Calculated properties

Task: estimate the PBEsol result for a neutral missing barium atom in InPt4Ba (F-43m, cubic) (24-site supercell, all Δμ = 0 relative to the elemental phases).
Answer: defect formation energy 2.6 eV

Task: estimate the PET-MAD-S 1.6 (machine-learned potential) result for a neutral missing nitrogen atom in cubic zirconium(IV) nitride (28-atom simulation cell, Zr-rich chemical potentials).
Answer: defect formation energy -0.2 eV

Q: What does LDA give for a neutral arsenic-on-gallium antisite defect (site 2 of 2) in Ga2NAs (Pmc2_1, orthorhombic) (32-site supercell, all Δμ = 0 relative to the elemental phases) (remark: doubtful: it includes the strain energy of another functional's geometry)?
A: The defect formation energy is 1.7 eV.

Task: estimate the PET-OMat-S (machine-learned potential) result for a neutral hydrogen interstitial in SnV3Ta2 (P6_3/mmc, hexagonal) (36-site supercell, all Δμ = 0 relative to the elemental phases).
Answer: defect formation energy -0.5 eV